AM05 run on barium strontium ruthenium phosphide BaSrRu4P4 (space group Cmmm, No. 65) (remark: doubtful: it includes the strain energy of another functional's geometry) finished: formation energy per atom = -0.93 eV/atom
PBEsol run on scandium molybdenum boride ScMo2B6 (space group P6/mmm, No. 191) finished: N(E) within ~0.2 eV of EF = 0.412 states/eV per atom, shear modulus (VRH average) = 195.8 GPa, Young's modulus (Voigt–Reuss–Hill average) = 477.4 GPa, second-order elastic constant C11 = 589.8 GPa, second-order elastic constant C12 = 108.2 GPa, second-order elastic constant C13 = 203.2 GPa
evGW@r2SCAN run on MgGaAlSeSTe2 (space group P1, No. 1) finished: computed direct gap Eg,dir = 3.594 eV
OFR2 run on Ga2PN (space group P4/mmm, No. 123), ε_biax = -2.4% in the (001) plane finished: N(E) within ~0.2 eV of EF = 0.377 states/eV per atom, average Fermi velocity = 5.621 10⁵ m/s, total energy per atom referenced to zero strain = 14.85 meV per atom, mean in-plane stress (negative in compression) = -7.952 GPa